Calculated properties

m-hafnia, scandium–lithium complex (Sc<sub>Hf</sub>–Li<sub>i</sub>), charge +1, spin 1/2, about C1 symmetry, nucleus: Hf with 7 O at 2.04 to 2.21 Å, 2.21 Å from the atom with the most spin / r2SCAN on HSE06 geometries / net spin on the atom (in its Voronoi cell): -0.013 electrons
3C-silicon carbide (space group F-43m), aluminum–vacancy complex (Al<sub>Si</sub>–V<sub>C</sub>), 3C polytype, charge 0, spin 1/2, about Cs symmetry, nucleus: Si with 4 C at 1.87 to 1.89 Å, 3.02 Å from the atom with the most spin, mean of 2 alike / DFT-HSE06 / net spin on the atom (in its Voronoi cell): 0.017 electrons / net s spin on the atom (in its PAW sphere): 0.003 electrons / net p spin on the atom (in its PAW sphere): 0.005 electrons / net d spin on the atom (in its PAW sphere): 0.004 electrons